With DFT-PBE, we obtain for tetragonal Ni5Zn2Al3 (P4/mmm) (+2% biaxial strain in the (100) plane, other dimensions held) a N(E) within ~0.2 eV of EF of 0.517 states/eV per atom, an elastic strain energy of 8.527 meV per atom and an average in-plane stress (tensile positive) of 5.703 GPa.

Calculations on cubic Ag2AuSn (Fm-3m) with DFT-PBEsol yield a D_calc of 11.94 g/cm3, an average nearest-neighbor distance of 2.884 angstrom, an a-axis length of 6.661 angstrom and a mean distance between the gold site and the 8 closest atoms of 2.884 angstrom.